Computed values

Crystal; Symmetry; Case; Method; Volume [Å³/atom]
orthorhombic Co2TaY2; Immm, orthorhombic; (001) biaxial strain, ε = -1.5%; SevenNet-0 (machine-learned potential); 19.0
tetragonal Ni2TaCd; P4/mmm, tetragonal; -; mBEEF; 14.7
Cd3BeS3Se; P4/mmm; -; DFT (PBEsol); 19.0
trigonal SiSn; P3m1, trigonal; -; DFT-LDA; 26.2